Relaxed structures from a DFT study of these cases:
- N on Si's site with added H near the interface of HfO2 on Si(001)
- N on Si's site near the interface of HfO2 on Si(001)

They can include metastable forms and reference structures, such as a clean host or a free molecule. Learned potentials proposed many of the starting structures, and made any amorphous part.

A periodic cell (H4Hf39NO90Si103, charge +1), relaxed in HSE06:
237
Lattice="10.8885 0 0 0 10.8885 0 -0.3885 -0.5417 31.6355" pbc="T T T"
O 1.303 9.322 0.201
O 1.156 4.103 0.328
Si 7.624 8.375 0.432
Si 0.152 10.471 0.409
Si 5.348 10.696 0.447
Si 2.391 3.056 0.574
Si 10.851 5.168 0.666
Si 2.367 8.201 0.731
Si 7.417 3.163 0.796
Si 5.812 4.956 0.763
Si 1.215 1.299 1.707
Si 9.309 9.479 1.719
Si 6.499 1.319 1.882
Si 6.666 6.785 1.931
Si 3.903 9.495 1.903
Si 9.277 4.024 1.953
Si 3.947 4.093 1.964
Si 1.106 6.727 1.998
Si 7.981 -0.033 3.137
Si 2.523 0 3.204
Si 10.695 2.591 3.165
Si 10.592 8.137 3.225
Si 5.178 2.636 3.317
Si 2.549 5.427 3.302
Si 8.016 5.457 3.325
Si 5.244 8.112 3.254
Si 1.122 9.508 4.54
Si 6.626 9.503 4.55
Si 9.313 1.298 4.559
Si 1.147 4.004 4.556
Si 6.586 4.048 4.596
Si 3.868 6.796 4.647
Si 3.836 1.294 4.668
Si 9.341 6.794 4.684
Si 10.653 -0.049 5.932
Si 7.958 2.674 5.928
Si 2.47 8.152 5.946
Si 5.251 -0.073 5.958
Si 2.477 2.683 5.973
Si 5.218 5.399 5.968
Si 10.711 5.385 5.959
Si 7.937 8.156 5.966
Si 1.102 1.322 7.3
Si 6.598 1.315 7.313
Si 3.844 4.044 7.33
Si 9.304 4.041 7.293
Si 1.154 6.764 7.335
Si 6.576 6.783 7.302
Si 3.857 9.47 7.313
Si 9.309 9.492 7.323
Si 2.478 -0.034 8.624
Si 7.944 5.426 8.631
Si 7.959 -0.039 8.693
Si 5.215 2.667 8.665
Si 10.657 2.7 8.667
Si 2.498 5.401 8.711
Si 5.18 8.074 8.687
Si 10.652 8.123 8.682
Si 3.788 1.333 10
Si 9.351 1.311 10.05
Si 6.565 4.085 9.977
Si 9.289 6.75 10.035
Si 1.149 9.501 10.003
Si 6.572 9.453 9.999
Si 1.103 4.049 10.062
Si 3.871 6.699 10.113
Si 5.095 -0.098 11.313
Si 8.003 2.826 11.309
Si 10.745 -0.017 11.426
Si 2.441 2.667 11.418
Si 10.644 5.42 11.437
Si 2.482 8.133 11.361
Si 7.875 8.067 11.382
Si 5.213 5.28 11.492
Si 6.74 1.186 12.271
Si 9.313 9.454 12.598
Si 1.158 6.799 12.744
Si 9.298 4.075 12.847
Si 6.548 6.689 12.802
Si 3.821 9.433 12.776
Si 1.198 1.332 12.901
Si 3.804 3.887 12.878
Si 7.913 0.019 13.81
Si 10.653 8.184 14.035
Si 2.542 5.448 14.125
Si 5.144 8.031 14.117
Si 2.745 0.054 14.237
Si 10.678 2.74 14.217
Si 7.845 5.344 14.235
Si 4.305 2.712 14.952
N 4.071 0.929 15.079
Si 6.505 9.631 15.102
Si 9.086 1.356 15.299
Si 1.142 9.541 15.44
Si 1.111 4.243 15.528
Si 9.289 6.832 15.451
Si 6.327 4.01 15.603
Si 3.834 6.755 15.677
Si 5.078 0.13 16.314
Si 7.96 8.471 16.43
Si 10.255 -0.223 16.517
Si 7.38 2.266 16.691
Si 0.185 5.997 16.74
Si 1.892 7.69 16.67
Si 2.854 3.303 16.819
O 6.096 1.25 16.975
Si 5.086 5.296 17.217
O 9.11 9.548 17.153
O 6.773 7.885 17.328
O 4.21 10.303 17.463
O 3.874 4.248 17.775
O 2.317 2.238 17.927
O 10.544 0.472 17.968
H 8.001 2.612 17.988
H 2.103 8.05 18.088
O -0.053 5.491 18.247
O 5.809 5.796 18.59
Hf 6.062 7.972 19.198
Hf 1.056 1.449 19.328
Hf 9.301 10.207 19.292
O 7.899 8.835 19.437
O 1.659 10.35 19.43
O 3.965 7.944 19.547
Hf 3.688 10.082 19.455
O 10.6 2.848 19.708
O 8.109 0.833 19.861
O 4.318 1.136 19.924
O 8.591 6.118 19.885
O 6.035 3.026 20.03
Hf 10.139 4.844 19.983
O 5.645 9.864 20.038
Hf 4.011 3.228 20.24
O 10.224 8.738 20.296
O 2.554 4.631 20.504
Hf 6.902 4.944 20.518
O 10.548 0.395 20.717
Hf 6.245 0.91 20.704
O 8.553 3.741 20.678
O 2.133 2.082 20.941
O 6.598 7.126 20.897
O 4.884 5.081 21.101
Hf 3.37 6.659 21.134
Hf 8.497 7.856 21.227
Hf 9.254 1.967 21.361
Hf 0.936 9.599 21.398
O 0.391 5.279 21.541
O 2.98 10.107 21.462
O 1.574 7.649 21.582
O 7.604 9.793 21.911
O 7.352 1.867 22.186
O 4.14 2.849 22.244
Hf 1.702 3.819 22.261
O 4.435 7.777 22.298
O 9.193 6.313 22.447
O 5.282 0.316 22.527
O -0.171 2.81 22.517
O 6.962 4.875 22.555
Hf 3.25 0.799 22.67
O 10.203 8.72 22.821
O 3.106 5.471 22.937
Hf 5.774 9.055 22.911
Hf 0.215 6.764 23.007
O 1.167 -0.255 23.203
Hf 5.054 4.518 23.247
O 9.317 0.735 23.357
O 7.512 7.944 23.372
O 2.101 2.228 23.597
Hf 8.68 9.748 23.728
Hf 0.288 1.47 24.046
Hf 6.814 1.485 24.106
O 0.929 5.037 24.058
Hf 7.899 5.976 24.054
O 1.68 7.717 24.348
O 3.405 -0.333 24.426
O 5.995 3.224 24.465
O 5.789 5.979 24.531
O 6.71 10.366 24.463
O 5.067 8.537 24.802
O 9.997 6.631 24.855
Hf 2.668 5.992 24.957
O 3.705 4.237 25.073
O 8.617 4.386 25.235
Hf 1.727 9.566 25.25
O 0.327 2.838 25.519
O 5.144 1.3 25.585
O 8.04 1.503 25.741
O 8.898 9.571 25.707
O 0.802 0.389 25.751
Hf -0.302 4.777 25.773
O 7.723 6.959 25.917
Hf 4.842 10.245 25.919
Hf 5.758 7.194 26.162
Hf 4.453 2.993 26.373
O 3.719 6.816 26.504
O 1.477 5.642 26.559
Hf 9.486 7.737 26.583
O 0.404 8.714 26.721
O 3.105 9.49 26.772
Hf 7.869 3.26 26.865
O 6.001 4.157 26.931
O 6.28 9.143 27.076
Hf 8.083 -0.183 27.324
Hf 0.558 1.801 27.338
O 2.596 2.665 27.337
O 9.854 3.357 27.352
O 9.977 5.961 27.528
O 9.894 0.47 27.838
O 4.577 0.267 27.951
O 7.165 1.645 28.011
Hf 2.409 6.628 28.139
O 6.171 6.685 28.172
O 8.98 8.884 28.217
O 1.499 0.198 28.541
O 3.749 5.236 28.676
Hf -0.006 9.705 28.694
O 4.807 2.9 28.817
O 7.891 4.268 28.756
Hf 3.175 9.908 28.807
Hf 5.918 4.829 28.927
Hf 10.173 4.588 29.027
O 1.697 8.438 28.993
O 0.609 2.942 29.071
O 7.005 -0.492 29.207
Hf 2.582 3.575 29.164
O 1.285 5.322 29.204
O 4.407 8.402 29.247
Hf 6.387 8.446 29.21
Hf 5.715 1.118 29.284
O 7.495 7.352 30.549
O 10.255 10.241 30.52
O 4.458 -0.059 30.65
O 2.78 2.426 30.791
O 5.383 4.825 30.838
O 9.805 5.09 30.911
H 7.246 2.279 30.953
H 2.635 6.977 31.219
O 6.077 9.004 31.629

A periodic cell (H4Hf39NO90Si103, net moment 1 μB), relaxed in HSE06:
237
Lattice="10.8885 0 0 0 10.8885 0 -0.3885 -0.5417 31.6355" pbc="T T T"
O 1.309 9.318 0.195
O 1.163 4.101 0.32
Si 7.626 8.368 0.427
Si 0.157 10.466 0.41
Si 5.348 10.689 0.447
Si 2.395 3.052 0.574
Si 10.857 5.163 0.668
Si 2.371 8.197 0.733
Si 7.42 3.159 0.794
Si 5.815 4.953 0.762
Si 1.22 1.294 1.71
Si 9.313 9.473 1.718
Si 6.506 1.311 1.879
Si 6.671 6.781 1.932
Si 3.907 9.489 1.907
Si 9.284 4.018 1.953
Si 3.952 4.088 1.965
Si 1.112 6.722 2.001
Si 7.987 -0.039 3.141
Si 2.528 -0.004 3.209
Si 10.701 2.586 3.169
Si 10.598 8.132 3.228
Si 5.186 2.63 3.316
Si 2.556 5.422 3.306
Si 8.022 5.452 3.327
Si 5.252 8.107 3.259
Si 1.127 9.503 4.546
Si 9.32 1.292 4.566
Si 1.155 3.998 4.562
Si 6.594 4.041 4.599
Si 6.634 9.497 4.558
Si 3.847 1.289 4.67
Si 3.876 6.79 4.653
Si 9.348 6.789 4.689
Si 10.661 -0.054 5.942
Si 7.964 2.668 5.936
Si 5.259 -0.076 5.967
Si 2.489 2.676 5.977
Si 5.227 5.392 5.975
Si 10.717 5.38 5.966
Si 2.479 8.149 5.953
Si 7.945 8.15 5.976
Si 1.118 1.318 7.305
Si 6.606 1.31 7.327
Si 3.855 4.037 7.341
Si 9.316 4.033 7.303
Si 1.161 6.76 7.342
Si 6.584 6.773 7.311
Si 3.868 9.463 7.323
Si 9.312 9.491 7.336
Si 2.494 -0.037 8.635
Si 7.95 5.413 8.642
Si 7.966 -0.041 8.711
Si 5.222 2.664 8.684
Si 10.671 2.685 8.672
Si 2.506 5.397 8.719
Si 5.199 8.072 8.697
Si 10.659 8.118 8.689
Si 3.81 1.313 10.026
Si 6.591 4.064 10.003
Si 9.294 6.745 10.041
Si 1.159 9.497 10.01
Si 6.559 9.464 10.018
Si 9.356 1.328 10.058
Si 1.112 4.043 10.068
Si 3.882 6.696 10.12
Si 5.161 -0.065 11.35
Si 7.984 2.753 11.335
Si 10.747 -0.02 11.42
Si 2.454 2.662 11.424
Si 10.647 5.411 11.442
Si 2.495 8.133 11.37
Si 7.882 8.071 11.377
Si 5.221 5.269 11.498
Si 6.523 1.413 12.521
Si 9.288 9.486 12.604
Si 1.154 6.805 12.745
Si 9.281 4.059 12.826
Si 6.548 6.698 12.801
Si 3.837 9.457 12.762
Si 1.194 1.334 12.903
Si 3.8 3.894 12.896
Si 7.876 0.061 13.761
Si 10.637 8.197 14.014
Si 2.535 5.452 14.123
Si 5.145 8.047 14.117
Si 2.744 0.054 14.237
Si 10.665 2.74 14.218
Si 7.847 5.342 14.222
Si 4.318 2.709 14.95
N 4.052 0.93 15.11
Si 6.522 9.648 15.091
Si 9.072 1.339 15.287
Si 9.289 6.834 15.438
Si 1.134 9.539 15.428
Si 1.114 4.236 15.532
Si 6.329 4.014 15.602
Si 3.834 6.76 15.675
Si 5.088 0.129 16.314
Si 7.96 8.474 16.419
Si 10.252 -0.221 16.507
Si 7.383 2.268 16.681
Si 0.183 5.997 16.727
Si 1.887 7.692 16.661
Si 2.873 3.305 16.82
O 6.096 1.255 16.986
Si 5.095 5.3 17.214
O 9.111 9.547 17.162
O 6.789 7.885 17.34
O 4.237 10.299 17.485
O 3.89 4.247 17.799
O 10.551 0.47 17.968
O 2.339 2.259 17.963
H 7.995 2.63 17.979
H 2.084 8.06 18.081
O -0.063 5.501 18.243
O 5.815 5.804 18.597
Hf 6.059 7.976 19.191
Hf 1.049 1.45 19.316
Hf 9.297 10.21 19.281
O 7.887 8.848 19.448
O 1.658 10.355 19.44
O 3.959 7.945 19.548
Hf 3.686 10.082 19.452
O 10.597 2.851 19.712
O 8.102 0.836 19.858
O 4.308 1.137 19.935
O 8.59 6.131 19.892
O 6.019 3.031 20.031
Hf 10.136 4.851 19.97
O 5.63 9.861 20.079
Hf 3.992 3.234 20.2
O 10.218 8.743 20.294
O 2.539 4.635 20.496
Hf 6.89 4.954 20.502
O 10.54 0.398 20.717
Hf 6.239 0.923 20.7
O 8.542 3.747 20.657
O 2.12 2.079 20.943
O 6.592 7.134 20.896
O 4.871 5.089 21.087
Hf 3.363 6.662 21.125
Hf 8.492 7.86 21.223
Hf 9.25 1.976 21.346
Hf 0.929 9.605 21.396
O 0.382 5.28 21.54
O 2.974 10.109 21.472
O 1.565 7.653 21.579
O 7.599 9.799 21.918
O 7.352 1.878 22.178
O 4.114 2.868 22.226
Hf 1.7 3.818 22.253
O 4.427 7.774 22.297
O 5.282 0.343 22.534
O -0.18 2.811 22.516
O 6.951 4.883 22.544
O 9.186 6.315 22.452
Hf 3.248 0.819 22.652
O 10.192 8.718 22.82
O 3.095 5.475 22.931
Hf 5.767 9.061 22.891
Hf 0.209 6.764 23.003
O 1.15 -0.258 23.209
Hf 5.043 4.521 23.229
O 9.302 0.739 23.366
O 7.499 7.945 23.371
O 2.093 2.229 23.597
Hf 8.672 9.748 23.727
Hf 0.278 1.473 24.042
Hf 7.889 5.976 24.049
Hf 6.812 1.485 24.096
O 0.922 5.04 24.058
O 1.676 7.721 24.345
O 3.399 -0.32 24.42
O 5.977 3.219 24.443
O 5.78 5.976 24.529
O 6.701 10.368 24.458
O 5.061 8.541 24.792
O 9.993 6.633 24.856
Hf 2.663 5.995 24.952
O 3.696 4.239 25.068
O 8.61 4.387 25.235
Hf 1.724 9.575 25.237
O 0.318 2.841 25.517
O 5.147 1.303 25.592
O 8.028 1.504 25.745
O 8.885 9.572 25.709
O 0.798 0.395 25.751
Hf -0.307 4.781 25.771
O 7.718 6.96 25.914
Hf 4.836 10.248 25.908
Hf 5.753 7.2 26.154
Hf 4.448 2.997 26.365
O 3.716 6.818 26.5
O 1.474 5.647 26.557
Hf 9.482 7.741 26.58
O 0.396 8.722 26.71
O 3.1 9.495 26.764
Hf 7.869 3.257 26.869
O 6.001 4.151 26.926
O 6.272 9.144 27.073
Hf 8.076 -0.182 27.326
Hf 0.554 1.804 27.334
O 2.593 2.666 27.334
O 9.853 3.361 27.353
O 9.974 5.965 27.528
O 9.89 0.473 27.837
O 4.575 0.266 27.952
O 7.169 1.646 28.024
Hf 2.413 6.631 28.137
O 6.165 6.684 28.166
O 8.977 8.886 28.216
O 1.496 0.2 28.538
O 3.75 5.233 28.671
Hf -0.01 9.707 28.691
O 4.805 2.898 28.815
O 7.889 4.271 28.756
Hf 3.171 9.909 28.8
Hf 5.916 4.828 28.925
Hf 10.176 4.592 29.028
O 1.689 8.438 28.982
O 0.609 2.943 29.07
O 6.998 -0.497 29.205
Hf 2.582 3.573 29.164
O 1.286 5.324 29.201
O 4.392 8.39 29.235
Hf 6.374 8.442 29.211
Hf 5.71 1.117 29.288
O 7.491 7.346 30.541
O 10.26 10.238 30.518
O 4.456 -0.069 30.645
O 2.782 2.422 30.786
O 5.386 4.824 30.834
H 7.242 2.278 30.946
O 9.811 5.088 30.911
H 2.64 6.975 31.219
O 6.073 8.994 31.615

A periodic cell (H4Hf39NO90Si103, charge -1), relaxed in HSE06:
237
Lattice="10.8885 0 0 0 10.8885 0 -0.3885 -0.5417 31.6355" pbc="T T T"
O 1.313 9.315 0.196
O 1.165 4.101 0.319
Si 7.625 8.367 0.427
Si 0.16 10.462 0.412
Si 5.351 10.69 0.453
Si 2.397 3.051 0.578
Si 10.858 5.161 0.672
Si 2.374 8.196 0.742
Si 7.423 3.155 0.8
Si 5.819 4.95 0.762
Si 1.223 1.291 1.715
Si 9.314 9.47 1.722
Si 6.509 1.309 1.891
Si 6.674 6.778 1.934
Si 3.911 9.488 1.914
Si 9.287 4.015 1.96
Si 3.956 4.087 1.968
Si 1.113 6.719 2.009
Si 2.532 -0.005 3.219
Si 7.991 -0.044 3.152
Si 10.704 2.583 3.179
Si 10.599 8.13 3.238
Si 5.188 2.63 3.327
Si 2.559 5.419 3.315
Si 8.025 5.45 3.335
Si 5.256 8.105 3.268
Si 9.326 1.288 4.579
Si 1.16 3.994 4.575
Si 6.598 4.039 4.612
Si 1.131 9.501 4.558
Si 6.639 9.492 4.572
Si 3.849 1.288 4.684
Si 3.881 6.787 4.664
Si 9.35 6.786 4.7
Si 5.265 -0.077 5.981
Si 10.669 -0.056 5.959
Si 2.491 2.672 5.996
Si 7.969 2.664 5.95
Si 5.232 5.39 5.991
Si 10.72 5.375 5.979
Si 2.486 8.147 5.965
Si 7.948 8.143 5.994
Si 1.122 1.317 7.332
Si 6.611 1.308 7.346
Si 9.32 4.028 7.321
Si 6.586 6.769 7.336
Si 3.873 9.463 7.339
Si 3.862 4.031 7.358
Si 1.166 6.757 7.353
Si 9.316 9.488 7.351
Si 2.51 -0.033 8.66
Si 7.973 -0.047 8.73
Si 5.228 2.662 8.708
Si 10.666 2.679 8.7
Si 2.513 5.394 8.733
Si 7.948 5.397 8.666
Si 5.206 8.079 8.72
Si 10.666 8.114 8.701
Si 6.612 4.034 10.044
Si 1.172 9.491 10.022
Si 6.555 9.477 10.048
Si 3.842 1.296 10.065
Si 9.342 1.333 10.092
Si 1.124 4.036 10.085
Si 3.89 6.691 10.135
Si 9.301 6.734 10.05
Si -0.136 -0.025 11.422
Si 5.242 -0.012 11.419
Si 2.478 2.664 11.444
Si 7.923 2.667 11.415
Si 2.507 8.133 11.385
Si 7.892 8.069 11.376
Si 5.226 5.259 11.513
Si 10.648 5.401 11.454
Si 9.262 9.516 12.606
Si 6.329 1.597 12.759
Si 9.271 4.035 12.816
Si 6.551 6.703 12.804
Si 1.135 6.823 12.754
Si 3.859 9.475 12.753
Si 1.197 1.335 12.907
Si 3.787 3.927 12.931
Si 7.823 0.112 13.69
Si 10.613 8.221 14.002
Si 2.509 5.471 14.121
Si 5.149 8.057 14.122
Si 2.744 0.05 14.237
Si 10.667 2.741 14.226
Si 7.861 5.345 14.213
Si 4.4 2.694 14.901
N 4.029 0.926 15.139
Si 6.542 9.665 15.07
Si 9.061 1.318 15.253
Si 9.297 6.836 15.434
Si 1.13 9.537 15.42
Si 6.346 4.034 15.6
Si 1.141 4.214 15.553
Si 3.837 6.759 15.675
Si 5.098 0.129 16.308
Si 7.963 8.481 16.405
Si 10.251 -0.216 16.491
Si 7.393 2.268 16.655
Si 0.193 5.988 16.717
Si 1.887 7.692 16.656
Si 2.948 3.276 16.809
O 6.1 1.263 16.981
Si 5.123 5.308 17.211
O 9.112 9.554 17.166
O 6.794 7.907 17.345
O 4.275 10.296 17.509
O 3.935 4.243 17.823
O 10.554 0.482 17.957
O 2.398 2.292 18.029
H 8.011 2.616 17.956
H 2.071 8.072 18.077
O -0.069 5.513 18.244
O 5.834 5.825 18.606
Hf 6.055 7.987 19.185
Hf 1.047 1.455 19.298
Hf 9.292 10.218 19.265
Hf 3.683 10.081 19.45
O 1.659 10.363 19.442
O 3.953 7.949 19.544
O 7.875 8.869 19.456
O 10.596 2.857 19.713
O 8.095 0.842 19.854
O 8.589 6.146 19.894
O 4.297 1.136 19.955
O 5.999 3.037 20.026
Hf 10.133 4.859 19.959
Hf 3.966 3.239 20.131
O 5.611 9.857 20.137
O 10.215 8.751 20.278
O 2.523 4.635 20.482
Hf 6.878 4.968 20.481
O 8.529 3.754 20.63
O 10.533 0.403 20.712
Hf 6.234 0.942 20.698
O 2.102 2.069 20.945
O 6.589 7.15 20.899
O 4.856 5.102 21.063
Hf 3.353 6.666 21.108
Hf 8.494 7.867 21.215
Hf 9.247 1.989 21.326
Hf 0.919 9.611 21.389
O 0.376 5.278 21.537
O 2.963 10.113 21.481
O 1.551 7.657 21.572
O 7.598 9.809 21.921
O 7.352 1.896 22.168
O 4.077 2.895 22.197
Hf 1.704 3.812 22.238
O 4.415 7.77 22.291
O 5.283 0.377 22.542
O -0.187 2.811 22.513
O 6.936 4.891 22.528
O 9.178 6.313 22.451
Hf 3.251 0.844 22.622
O 10.172 8.711 22.804
O 3.082 5.48 22.92
Hf 5.762 9.066 22.855
Hf 0.201 6.761 22.994
O 1.118 -0.273 23.219
Hf 5.027 4.524 23.2
O 9.281 0.745 23.376
O 7.485 7.946 23.366
O 2.085 2.223 23.594
Hf 8.661 9.748 23.722
Hf 0.267 1.473 24.035
Hf 7.875 5.977 24.038
Hf 6.812 1.486 24.081
O 0.915 5.041 24.056
O 1.667 7.723 24.337
O 3.389 -0.306 24.409
O 5.951 3.211 24.412
O 6.691 10.369 24.446
O 5.768 5.972 24.522
O 5.054 8.543 24.772
Hf 2.654 5.997 24.94
O 9.985 6.634 24.852
O 3.683 4.24 25.055
O 8.598 4.386 25.232
Hf 1.717 9.585 25.215
O 0.306 2.842 25.511
O 5.152 1.305 25.597
O 8.015 1.504 25.749
O 8.871 9.573 25.707
O 0.793 0.4 25.75
Hf -0.316 4.784 25.764
O 7.709 6.96 25.907
Hf 4.831 10.249 25.887
Hf 5.743 7.206 26.138
Hf 4.439 2.998 26.347
O 3.709 6.817 26.492
O 1.467 5.647 26.55
Hf 9.475 7.743 26.572
O 0.385 8.727 26.699
O 3.095 9.497 26.751
Hf 7.863 3.255 26.87
O 5.994 4.141 26.918
O 6.261 9.145 27.063
Hf 8.066 -0.18 27.324
Hf 0.548 1.805 27.328
O 2.588 2.666 27.328
O 9.848 3.363 27.351
O 9.968 5.967 27.525
O 9.883 0.473 27.834
O 4.57 0.266 27.947
O 7.171 1.649 28.035
Hf 2.405 6.628 28.127
O 6.154 6.683 28.156
O 8.971 8.885 28.213
O 1.491 0.199 28.532
O 3.744 5.232 28.667
Hf -0.017 9.706 28.684
O 4.798 2.898 28.817
O 7.882 4.276 28.752
Hf 3.166 9.906 28.781
Hf 5.907 4.827 28.919
Hf 10.173 4.594 29.026
O 1.683 8.434 28.969
O 0.604 2.942 29.066
Hf 2.578 3.57 29.161
O 1.282 5.322 29.195
O 4.386 8.392 29.233
Hf 6.368 8.439 29.206
O 6.99 10.386 29.197
Hf 5.701 1.115 29.287
O 7.486 7.347 30.537
O 10.264 10.229 30.517
O 4.463 -0.064 30.649
O 2.777 2.422 30.784
O 5.391 4.821 30.831
O 9.813 5.083 30.911
H 7.242 2.269 30.953
H 2.639 6.974 31.225
O 6.074 8.995 31.614

A periodic cell (H4Hf39O90Si104), relaxed in r2SCAN:
237
Lattice="10.8885 0 0 0 10.8885 0 -0.3885 -0.5417 31.6355" pbc="T T T"
O 1.237 9.257 0.166
O 1.125 4.071 0.283
Si 7.579 8.328 0.382
Si 0.111 10.431 0.403
Si 5.301 10.663 0.412
Si 2.364 3.023 0.532
Si 5.77 4.919 0.726
Si 10.82 5.131 0.656
Si 2.322 8.148 0.69
Si 7.375 3.115 0.752
Si 1.191 1.254 1.679
Si 9.263 9.423 1.69
Si 6.462 1.268 1.853
Si 3.913 4.048 1.94
Si 9.241 3.966 1.92
Si 6.633 6.737 1.9
Si 3.864 9.44 1.863
Si 1.081 6.677 1.989
Si 10.657 2.532 3.142
Si 7.937 10.791 3.12
Si 5.205 8.055 3.227
Si 10.551 8.081 3.206
Si 2.484 10.827 3.177
Si 5.135 2.579 3.295
Si 2.513 5.365 3.294
Si 7.978 5.398 3.3
Si 9.281 1.23 4.543
Si 1.107 3.938 4.547
Si 1.084 9.449 4.524
Si 6.587 9.433 4.54
Si 3.787 1.231 4.646
Si 6.555 3.978 4.577
Si 3.84 6.731 4.633
Si 9.305 6.728 4.666
Si 7.928 2.604 5.921
Si 2.437 8.089 5.93
Si 5.21 10.761 5.934
Si 10.616 10.769 5.929
Si 2.417 2.598 5.975
Si 5.181 5.314 5.953
Si 10.666 5.314 5.952
Si 7.895 8.072 5.965
Si 6.557 1.247 7.304
Si 1.038 1.251 7.331
Si 3.808 3.948 7.317
Si 9.276 3.962 7.306
Si 1.121 6.689 7.317
Si 6.544 6.669 7.301
Si 3.828 9.414 7.29
Si 9.267 9.42 7.317
Si 2.461 -0.096 8.625
Si 5.155 7.997 8.638
Si 7.904 -0.116 8.684
Si 5.184 2.594 8.68
Si 10.572 2.606 8.731
Si 2.456 5.301 8.686
Si 7.902 5.308 8.666
Si 10.616 8.04 8.666
Si 3.8 1.231 10.031
Si 3.838 6.629 10.04
Si 9.266 6.653 10.03
Si 6.533 9.345 9.97
Si 1.119 9.429 9.972
Si 9.175 1.269 10.12
Si 1.089 3.953 10.079
Si 6.535 3.963 10.059
Si 10.681 -0.07 11.338
Si 2.425 7.996 11.301
Si 5.113 10.637 11.296
Si 2.49 2.616 11.448
Si 10.585 5.298 11.442
Si 7.876 7.996 11.366
Si 7.733 2.589 11.547
Si 5.203 5.301 11.458
Si 9.31 9.407 12.565
Si 1.081 6.731 12.722
Si 3.776 9.281 12.682
Si 6.264 1.07 12.808
Si 1.122 1.266 12.792
Si 9.209 3.953 12.848
Si 6.552 6.658 12.831
Si 3.785 4.024 12.865
Si 7.957 -0.089 13.794
Si 2.579 -0.114 14.038
Si 10.638 8.148 13.985
Si 2.49 5.476 14.122
Si 5.16 8.025 14.147
Si 10.691 2.677 14.187
Si 7.902 5.331 14.27
Si 4.61 0.93 14.725
Si 4.513 3.178 14.962
Si 6.762 9.41 15.154
Si 9.149 1.269 15.264
Si 9.438 6.726 15.423
Si 1.143 9.444 15.405
Si 1.169 4.142 15.525
Si 3.867 6.717 15.682
Si 6.514 4.092 15.802
Si 10.325 -0.272 16.516
Si 8.166 8.278 16.504
Si 5.646 -0.098 16.621
Si 0.291 5.914 16.726
Si 1.945 7.649 16.678
Si 7.639 2.269 16.779
Si 2.957 3.316 16.834
O 9.229 9.471 17.2
O 6.591 1.083 17.306
Si 5.13 5.328 17.295
O 7.02 7.66 17.435
O 4.918 9.959 17.841
O 2.426 2.212 17.932
O 3.929 4.246 17.88
O 10.603 0.485 17.955
H 8.412 2.748 17.951
H 2.112 8.077 18.086
O -0.015 5.508 18.256
O 5.734 5.903 18.699
Hf 6.022 8.081 19.13
Hf 1.083 1.498 19.321
Hf 9.294 10.295 19.28
O 7.788 9.049 19.434
O 1.723 10.396 19.465
O 3.934 7.99 19.592
Hf 3.721 10.111 19.624
O 10.643 2.917 19.716
O 8.131 0.951 19.867
O 4.394 1.168 19.9
O 8.604 6.224 19.878
O 6.05 3.118 20.03
Hf 10.147 4.926 19.988
Hf 4.024 3.287 20.21
O 10.191 8.816 20.278
O 2.547 4.666 20.483
Hf 6.892 5.043 20.506
O 5.544 9.819 20.554
O 10.566 0.465 20.712
O 8.559 3.829 20.659
Hf 6.294 0.974 20.754
O 2.158 2.096 20.947
O 6.578 7.249 20.856
O 4.875 5.142 21.116
Hf 3.366 6.705 21.141
Hf 8.475 7.945 21.204
Hf 9.272 2.058 21.351
Hf 0.911 9.668 21.434
O 0.405 5.353 21.544
O 1.563 7.727 21.581
O 2.981 10.17 21.566
O 7.674 9.945 21.897
O 7.37 1.991 22.177
O 4.107 2.938 22.242
Hf 1.716 3.88 22.256
O 4.432 7.771 22.338
O 9.189 6.4 22.427
O -0.165 2.886 22.519
O 6.962 4.976 22.537
O 5.294 0.515 22.62
Hf 3.255 0.919 22.715
Hf 5.769 9.156 22.743
O 10.208 8.796 22.819
O 3.073 5.506 22.943
Hf 0.211 6.834 23.004
O 1.115 -0.186 23.232
Hf 5.054 4.587 23.246
O 7.49 8.033 23.297
O 9.288 0.829 23.378
O 2.086 2.315 23.63
Hf 8.67 9.825 23.736
Hf 7.892 6.07 24.036
Hf 0.261 1.545 24.063
Hf 6.823 1.548 24.087
O 0.901 5.1 24.064
O 1.673 7.785 24.349
O 6.025 3.3 24.429
O 6.717 10.42 24.427
O 3.348 -0.205 24.46
O 5.773 6.053 24.518
O 5.031 8.642 24.747
O 9.978 6.714 24.847
Hf 2.652 6.046 24.961
O 3.703 4.294 25.096
O 8.591 4.47 25.228
Hf 1.695 9.634 25.256
O 0.303 2.915 25.529
O 5.155 1.381 25.587
O 8.888 9.657 25.721
O 0.76 0.457 25.771
O 8.03 1.555 25.762
Hf 10.564 4.854 25.773
O 7.695 7.076 25.875
Hf 4.82 10.319 25.882
Hf 5.718 7.305 26.105
Hf 4.421 3.038 26.408
O 3.703 6.889 26.494
O 1.456 5.713 26.565
Hf 9.455 7.811 26.585
O 0.381 8.776 26.723
Hf 7.84 3.32 26.848
O 3.084 9.546 26.765
O 5.98 4.215 26.918
O 6.255 9.231 27.061
Hf 8.043 -0.114 27.329
Hf 0.515 1.867 27.348
O 2.549 2.727 27.34
O 9.82 3.42 27.354
O 9.94 6.033 27.524
O 4.537 0.345 27.941
O 9.854 0.538 27.863
O 7.128 1.716 28.026
Hf 2.405 6.711 28.145
O 6.15 6.75 28.115
O 8.939 8.938 28.226
O 1.468 0.261 28.544
O 7.867 4.339 28.75
O 3.728 5.303 28.668
Hf -0.037 9.761 28.694
O 4.768 2.964 28.778
Hf 3.147 9.972 28.802
Hf 5.904 4.908 28.9
Hf 10.144 4.655 29.023
O 1.661 8.505 29.003
O 0.575 3.008 29.085
O 6.955 -0.44 29.215
Hf 2.553 3.641 29.161
O 1.256 5.397 29.2
O 4.352 8.411 29.189
Hf 6.342 8.489 29.186
Hf 5.674 1.182 29.288
O 7.437 7.314 30.488
O 10.214 10.252 30.522
O 4.401 -0.07 30.622
O 2.768 2.428 30.747
O 5.337 4.825 30.808
H 7.199 2.234 30.904
O 9.767 5.105 30.917
H 2.585 6.927 31.17
O 6.031 8.97 31.566
